Simulation summary

DFT-r2SCAN gives a Ge vacancy near the GeO2/Ge(001) interface (0.9 Å into the Ge from interface 1, at a site bonded to 2 Ge + 2 O, Fermi level at the VBM of Ge, against Ge) (remark: one site in one model; the defect moves or rebonds away from this site; includes a wider rearrangement of the stack; not converged with the cell's size; not checked against measurements) a formation energy of the defect with charge q = 0 of 1.25 eV. DFT-PBEsol gives Mn diffusion along the coincidence-site-lattice interface between Cu(111) and N-terminated WC-structured TaN(0001) (matched at 4:3 surface cells, rotated by 30°, TaN strained by -0.6% and -0.6%) (remark: the same calculation in r2SCAN missed its lab check; an idealized interface) a segregation energy from the energetically most favorable site in bulk copper (negative if exothermic) of -1.01 eV. TASK gives a Ga vacancy near the SiO2/GaN(1-100) interface (4.3 Å into the GaN from interface 2, at a site bonded to 4 N) (remark: one site in one model; the same calculation in HSE06 missed its lab check) a 0/-1 trap level above the GaN valence band edge of 0.83 eV, a -1/-2 trap level above the GaN valence band edge of 1.36 eV and a -2/-3 trap level above the GaN valence band edge of 1.91 eV. PBEsol ΔSCF on HSE06 geometries predicts that a Si atom (bonded to 2 O at 1.70 to 1.72 Å and 2 Si at 2.34 to 2.36 Å; 4.4 Å from the defect's centre; 0.6 Å into the Si from the interface) at interstitial H (charge +1; 1.5 Å into the amorphous Al2O3 from the interface) in a stack of Si(001)–Al2O3 interface (remark: atoms' shifts narrowly missed their lab check; one small model of the interface; the frozen core made Si's shifts 12% too large in test molecules) has a BE(Si 2p) − mean BE(Si 2p inside defect-free Si) of 2.17 eV, an initial-state term of the Si 2p XPS chemical shift, measured from the mean peak position within the Si layer of the defect-free model of 1.74 eV and a core-hole relaxation contribution to the Si 2p photoelectron binding-energy shift, with zero at the mean line inside the defect-free silicon of 0.43 eV. RPBE//rev-vdW-DF2 predicts that the reaction Ni(tmeda)Cl* → Ni(tmeda)* + Cl* on Ni/Si-terminated NiSi(010) (axes b < a < c) (tmeda: tetramethylethylenediamine) (remark: may include a sideways shift of the top layer, which this method favours; only an estimate, as no saddle converged) has an E_TS − E_IS, with the adsorbed reactant as initial state of 0.08 eV. DFT-r2SCAN gives Ta on Nb's site in Nb in Im-3m (108-site supercell) a Bader charge on Ta of -0.15 e, a d_min(Ta-Nb) of 2.87 Å, an off-centre shift of tantalum relative to its lattice site of 0.00 Å, a coordination number of Ta of 8, a defect relaxation volume of 0.1 Å3 and an isotropic part of the elastic dipole tensor of 0.2 eV. DFT-r2SCAN gives an O atom (neighbours Ga at 1.82 Å (which has 4 O), Zn at 1.91 Å (4 O), Zn at 1.98 Å (4 O); 3.44 Å from the defect) at an O vacancy holding two H (charge 0; as two H on metals; the missing O was bonded to 2 Ga and 1 Zn; nearest metals Ga at 1.8 Å, Ga at 1.9 Å, Zn at 2.4 Å, Zn at 2.6 Å and Ga at 3.4 Å) in gallium zinc oxide (amorphous, 1 Ga per 1 Zn) (remark: such values missed their lab check; a learned potential made the glass; includes a lasting rearrangement of the glass) a ¹⁷O quadrupole coupling C_Q (eQV_zz/h) of 3.86 MHz and an EFG asymmetry parameter η of 0.79. DFT-PBEsol predicts that Re hopping along the Ir/TiN coincidence interface (Ir(111) ∥ TiN(111), Ti-terminated) (matched at 16:13 surface cells, rotated by 13.9°, TiN strained by 0.8% and 0.8%) (remark: the same calculation in r2SCAN missed its lab check; an idealized interface; metastable, as the host can rebuild around the defect; not relaxed in its magnetic state) has a total activation energy for diffusion along [-101] of 5.01 eV, a total activation energy for diffusion along [1-21] of 5.01 eV, a change in diffusion activation energy from bulk to boundary (direction of lowest activation energy) of -0.44 eV and an effective boundary activation energy with segregation, Q_gb + E_seg, minus the bulk activation energy (lowest-Q direction) of -0.30 eV. rev-vdW-DF2//r2SCAN+rVV10 predicts that the removal of one surface atom as H2O(g) on hydroxylated α-Al2O3(1-102), with 4.1 terminal OH and 4.1 bridging OH per nm², after adsorbing 3.3 HCl per nm² (1.22 nm² cell) (remark: not checked against measurements; an upper bound; the starting surface has a lower form) has an E_removal (easiest site found, any ligands from the surface) of 1.47 eV. DFT-HSE06 predicts that a nearest-neighbor C_N–V_N pair in β-Si3N4 in P63/m (on the N site with 3 Si neighbours at a mean 1.73 Å and the N site with 3 Si neighbours at a mean 1.74 Å, net spin 1 μB at charge +1 and 0 μB at charge 0, in a metastable form at charge +1) (remark: one charge is never the lowest (negative U); one vibration describes it poorly; from an extrapolated curve; such barriers missed their lab check, and real ones can be far lower) has a classical barrier for hole capture at charge state 0 (configuration-coordinate diagram) of 0.00 eV. ωB97M-V//ωB97X-D3(BJ) predicts that gaseous Sb(NHMe)3 (name: tris(methylamido)antimony) (remark: not checked against measurements) has a vertical ionisation energy (VIE) of 8.08 eV and a first adiabatic ionization energy of 7.54 eV. RPBE//rev-vdW-DF2 gives H2O* → OH* + H* on Ru(0001) with 1.9 chd per nm² (1.59 nm² cell, chd: 1,3-cyclohexadiene) (remark: not checked against measurements) a reaction energy for separately adsorbed reactants and products of -0.50 eV. r2SCAN+rVV10 gives the band of the Si-O stretch of O bonded to Hf and Si (mixed with the Hf-O stretch of O bonded to Hf and Si; one mode per cell) at the reacting site after the step Hf-O-H* + AlMe3 → Hf-O-AlMe2* + CH4 (earlier: HfCl4 binds at O-H and loses Cl as HCl, then H2O replaces the grafted group's Cl with OH, releasing HCl (three times)) on α-cristobalite SiO2(101) with a single-silanol density of 4.9 nm⁻² (1.6 nm² cell) (remark: the product may have lower forms) a d_avg of the bonds involved in the stretching mode of 1.614 Å, a bond-projected interatomic force constant in Cartesian coordinates of 25.6 eV/Å² and a weight of the assigned motion in the band of 65 %. rev-vdW-DF2 predicts that the step Ir(CH2CHCH2)3* + O* → Ir(CH2CHCH2)2(CH2CCH2)* + OH* on Ir(111) with a preadsorbed O coverage of 7.4 nm⁻² (1.61 nm² cell) (remark: this method missed its lab check on clean surfaces' barriers; the barrier may be too low, as DFT didn't follow the whole path; it binds differently on the clean surface; the clean surface's cell may differ in width) has a change in transition-state energy from the clean surface, with both energies relative to the gas of 0.21 eV. binary-encounter-Bethe (BEB) theory on Hartree-Fock orbitals with an ωB97M-V threshold gives gaseous MgCp(tBu) (name: (tert-butyl)(cyclopentadienyl)magnesium) (remark: this method missed its lab check) a σ_max (total electron-impact ionization) of 24.7 Å². r2SCAN+rVV10 gives the ligand transfer F* + AlCl(CH3)2 → Cl* + AlF(CH3)2, which hands Cl to a top Zr atom (originally bonded to 6 F) on β-ZrF4(-111) (1.80 nm² cell) a q_Bader(Zr, reacting atom) at the TS of 2.83 e, a q_Bader(F, reacting atom) at the TS of -0.87 e, a q_Bader(Al, reacting atom) at the TS of 2.40 e and a q_Bader(Cl, reacting atom) at the TS of -0.62 e. DFT-HSE06 gives interstitial oxygen near the interfaces of SiO2 on the polar basal faces of 4H-SiC (3.9 Å into the amorphous SiO2 from interface 2, the C face, (000-1), of 4H-SiC against SiO2, bonded to 2 Si at charge 0, bonded to 2 Si at charge -2) (remark: one site in one model; includes a wider rearrangement of the stack; its rebonding leaves an atom further out short of a bond; the defect moves or rebonds away from this site; not converged with the cell's size; its depth differs with its charge; this method missed its lab check; includes rebonding) a vertical transition level for charge -1 to -2 above the VBM of 4H-SiC of 2.68 eV, a Franck-Condon shift in the final state of the -1 → -2 charge transition of 2.22 eV and a mass-weighted structural difference between the equilibrium geometries in charge states -1 and -2 of 11.6 amu^½ Å. r2SCAN ΔSCF on r2SCAN+rVV10 geometries gives an N atom (bonded to 2 C and Si, and to Hf of the surface) of intact adsorbed SiMe2(NMe2)2 on fluorinated monoclinic HfO2(001) surface with 7.6 bridging F atoms per nm² (coverage 0.95 per nm²) (remark: not checked against measurements; one of several forms of this termination; the surface is metastable, as it has a lower form) a N 1s binding energy shift relative to N bonded to 2 C and one Si in gas-phase SiMe2(NMe2)2 of 0.96 eV, a N 1s BE shift (initial-state only, vs. N bound to 2 C and Si in (Me2N)2SiMe2 gas) of 2.37 eV and a final-state term of the N 1s CLS vs N bonded to 2 C and Si in SiMe2(NMe2)2(g) of -1.41 eV. HSE06-D3(BJ)//r2SCAN+rVV10 gives the ligand transfer F* + SnCl4 → Cl* + SnFCl3, which hands Cl to a top Zn atom (originally bonded to 5 F) on (110) ZnF2 surface (1.65 nm² cell) (remark: r2SCAN+rVV10 missed its lab check on barriers; a higher saddle may lie on the way) a forward activation barrier starting from the adsorbed reactant of 0.17 eV, a transition-state energy relative to the separated reactants of -1.03 eV and an E_a,rev (from the adsorbed products) of 0.48 eV. DFT-r2SCAN predicts that magnesium at the coincidence-lattice interface between Mo(110) and the N-terminated (000-1) face of wurtzite-structure AlN (substituting on the most open Mo site, one solute atom per 0.84 nm², matched at 6:5 surface cells, rotated by 19.5°, AlN strained by 1.4% and -0.6%) (remark: not checked against measurements; an idealized interface, with no sites tried inside the AlN) has a dopant or impurity segregation energy, bulk Mo substitutional site as zero (negative if trapped) of 0.06 eV. DFT-HSE06 gives a nearest-neighbor Zn_Ga–V_Ga pair in GaN (net spin 2 μB at charge 0 and 3 μB at charge -1, in a metastable form at charge 0) (remark: the same atoms are lower as another defect; may be a broken-symmetry spin state; the spin is unsure; such energies were too low in their lab check) a vertical optical emission energy, conduction band to defect, charge 0 before capture of 1.73 eV, a vertical absorption energy for exciting an electron from the defect at charge -1 to the conduction band of 2.67 eV, a vertical PL energy, valence band hole captured by the defect at q = -1 of 0.54 eV and a vertical photoionization energy for hole emission from charge state 0 of 1.48 eV. LAK with a full core hole on r2SCAN geometries gives an O atom (neighbours In at 2.00 Å (which has 4 O), In at 2.03 Å (5 O), In at 2.19 Å (5 O); 3.04 Å from the defect) at an O vacancy (charge +2; the missing O was bonded to 1 In and 2 Zn; nearest metals In at 2.4 Å, Zn at 2.4 Å, Zn at 2.7 Å, In at 3.6 Å and In at 3.7 Å) in amorphous In-Zn oxide (In:Zn = 5:1) (1 eV broadening, energy scale calibrated to ZnO's measured peak) (remark: not checked against measurements; a learned potential made the glass) an O K-edge σ_abs at peak 1 of 3 of 0.76 Mb, an O K-edge absorption cross section at the 2nd of 3 peaks of 0.52 Mb and an O K-edge XANES peak cross-section (peak 3 of 3) of 0.39 Mb. ωB97M-V//ωB97X-D3(BJ) predicts that the gas-phase reaction MoO2Br2 + Si(NH2)(OSiH3)3 → MoO(OSi(OSiH3)3)(NH2)Br2 (second reactant: a molecular model of an amino group on oxide; surface modeled: silicon oxynitride) (remark: not checked against measurements; the new group bends back onto the metal, which a surface may not allow) has a reaction enthalpy ΔH_r (298 K) of -50.8 kJ mol⁻¹, a Gibbs free energy of reaction at 100 °C and 1 bar of 32.4 kJ mol⁻¹, a Gibbs free energy of reaction at 200 °C and 1 bar of 54.5 kJ mol⁻¹, a Gibbs free energy of reaction at 300 °C and 1 bar of 76.3 kJ mol⁻¹ and a Gibbs free energy of reaction at 400 °C and 1 bar of 97.8 kJ mol⁻¹. DFT-r2SCAN predicts that C migration by the interstitial mechanism in IrO2 in P42/mnm (at rest C takes a site of O and pushes that atom out, at the highest saddle for diffusion in three dimensions, C next to 3 O) (remark: rough, from a coarse k-mesh) has a defect relaxation volume of 10.6 Å3. ωB97M-V/SMD//B3LYP-D4 predicts that the aqueous oxidation of the Si-Si bond of SiH(OSiH3)2-SiH3 (a cluster model of silicon's native oxide) by H2SO5 (3 further explicit waters, etchant at 1 mol/L, its parts already together, one-step oxidation) (remark: this method missed its lab check) has a reactant-complex free energy at 25 °C, referenced to the free reactants of 29.6 kJ mol⁻¹, a Gibbs energy barrier ΔG‡ from separated reactants, Si-Si and O-O rupture with 2 Si-O bonds formed and 2 H transfers, 25 °C of 96.5 kJ mol⁻¹ and a G_rel of the product complex (25 °C, reference: infinitely separated reactants) of -526.3 kJ mol⁻¹. DFT-r2SCAN predicts that an O atom (bonded to 4 Zn; 3.41 Å from the defect) at an O vacancy holding one H (charge +1; as H on metal; the missing O was bonded to 1 Ga and 3 Zn; nearest metals Zn at 1.7 Å, Zn at 2.1 Å, Zn at 2.2 Å, Ga at 3.0 Å and Zn at 3.4 Å) in gallium zinc oxide (amorphous, 1 Ga per 5 Zn) (remark: such values missed their lab check; a learned potential made the glass) has a ¹⁷O quadrupole coupling C_Q (eQV_zz/h) of -1.58 MHz and an EFG asymmetry parameter η of 0.28. r2SCAN+rVV10 gives wurtzite ZnS alloyed with Mg at 50% of the cation sites (stress-free, one quasi-random Zn24Mg24S48 cell, single domain) (remark: not checked against measurements) a 33 component of the piezoelectric stress tensor e of 0.45 C/m², a 31 component of the piezoelectric stress tensor e of -0.23 C/m², a 15 component of the piezoelectric stress tensor e of -0.18 C/m² and a piezoelectric stress constant e31,f of a clamped thin film of -0.41 C/m². r2SCAN+rVV10 with HSE06 band edges predicts that Sn on Se's site in MgZnSe2 in P-4m2 (an ordered alloy) has a zero-phonon line for electron capture in charge state +1 of 1.62 eV, a reorganisation energy λ for electron capture by a centre of charge +1 of 0.52 eV, a mean phonon energy of the q → q − 1 electron-capture transition with q = +1 of 22 meV, a lower bound on the HR factor for electron capture at charge +1 of 24.0, a classical electron capture barrier ΔE_b (initial charge +1) of 0.57 eV and a spectral width of the emission at room temperature (e⁻ capture, initial q = +1) of 0.40 eV. DFT-r2SCAN gives Se-doped AlP (F-43m, 7.6×10²⁰ cm⁻³, 3.12% of P sites substituted) (periodic array of neutral dopants, at the undoped r2SCAN lattice, no spin-orbit coupling) (remark: the same calculation in HSE06 missed its lab check) a rigid-band electron optical effective mass of the undoped host at equal carrier density of 0.422 mₑ and an unscreened plasma frequency ħω_p (rigid-band model of the undoped host, same electron density) of 1.58 eV. r2SCAN+rVV10 predicts that one Ne atom in amorphous LaAlO3 (at one cell's bottleneck, in a ring of 2 Al, 2 La and 4 O atoms, centred 1.82 Å from the nearest atom of the undisturbed glass, closest contact Ne to O 2.22 Å, at the transition state) (remark: a learned potential made the glass) has a Bader charge on Ne of -0.07 e, a largest single-atom displacement of the glass network of 0.47 Å and an energy cost of deforming the glass of 0.62 eV. DFT-PBEsol gives a random distribution of Ir on the Cu sublattice of Cu in Fm-3m (12.0 per 100 lattice sites) an RMS atomic displacement from lattice sites of 0.04 Å and a maximum principal strain relative to the perfect crystal at equal volume, in any cell, ±2 percentage points of 0.2 %. rev-vdW-DF2//r2SCAN+rVV10 gives the reaction GaCl3(N2H4)* + N2H4(g) → GaCl3(N2H4)2* at a top Ga atom (originally bonded to 3 O) on pristine β-Ga2O3(010) (1.37 nm² cell) (remark: not checked against measurements; a state may be metastable; the surface is metastable, as it has a lower form) an energy change on ligand uptake of -1.15 eV.